Computed values

β-Si₃N₄(0001) at a coverage of 6.0 F nm⁻² plus 6.0 NH nm⁻², ligand transfer F* + In(CH3)3 → CH3* + InF(CH3)2, which hands CH3 to a top Si atom (originally bonded to 3 N and 1 F), lateral cell area of 1.50 nm² by r2SCAN+rVV10 => new C–Si bond length in the product 1.86 Å